Task: estimate the rMS-RPBEl result for a Ni dopant on a Si site in Ti3FeAl3Si2 in #157 (1 in 6) (remark: doubtful: it includes the strain energy of another functional's geometry).
Answer: substitutional energy -0.21 eV